| compound | symmetry | case | method | remark | surface formation energy [J m-2] |
|---|---|---|---|---|---|
| Ca2PdAu(010) slab | No. 11 | thickness t = 8.9 Å | WC | doubtful: it includes the strain energy of another functional's geometry | 1.02 |